Simulation summary

When BaCrNiAs$_2$ [I$\bar{4}$m2] is calculated with PBEsol+DMFT, the calculated band gap is 0.00 eV.